DFT results

[r²SCAN] RuAgZn (P4/nmm, tetragonal): plasma frequency ω_p = 5.04 eV, rms band velocity at the Fermi level = 5.66 ×10⁵ m/s, ρ_0 × λ = 12.0 ×10⁻¹⁶ Ω m², minimum plasma frequency = 2.85 eV, largest principal plasma frequency = 5.83 eV, ρ × λ (best axis) = 8.93 ×10⁻¹⁶ Ω m²
[HSE06] HfTi4Te10 (P-3m1, trigonal): theoretical energy gap including spin-orbit interaction = 0.00 eV
[r²SCAN] La2ScRhO6 (P21/c, monoclinic): ratio of bulk modulus to shear modulus = 2.39, longitudinal wave velocity = 6.43 km s⁻¹, transverse sound velocity = 3.34 km s⁻¹, average elastic wave velocity v_m = 3.73 km s⁻¹, Θ_D = 475 K, theoretical minimum κ_L = 1.3 W/mK
[r²SCAN] Rb2KPuF6 (P21/c): saturation magnetization = 0.28 T